The (100) surface plane of Ca<sub>3</sub>Pd<sub>2</sub>Au<sub>7</sub> (space group C2/m, monoclinic) (4.5 Å thick layer) was studied in r2SCAN+SOC (remark: doubtful), where its work function equals 3.90 eV.